First-principles data

According to B3LYP, Ge-III has a calculated largest E_g near the Fermi energy of 1.400 eV and a calculated HOMO-LUMO gap of 1.400 eV.
According to r2SCAN+SOC, TiPt₃Si₄ (Pm, No. 6) has an electronic DOS in a window of about ±0.4 eV centered on the Fermi energy of 0.444 states/eV per atom.
According to LAK, a neutral O vacancy (site 5 of 10) in kyanite (Al₂SiO₅) (simulation box of 32 atoms) has a calculated largest E_g near the Fermi energy of 4.332 eV and a calculated HOMO-LUMO gap of 4.332 eV. When undoped Al2SiO5 (kyanite, P-1) is measured, the band gap is 9.4 eV (300 K, normal-incidence specular reflectance).
According to GGA-PBE, a substitutional Ga impurity at the Si site (site 2 of 5) in Si₅C₃Ge₂ (Cm, No. 8) (site fraction 1/15) has an electronic DOS in a window of about ±0.4 eV centered on the Fermi energy of 0.175 states/eV per atom.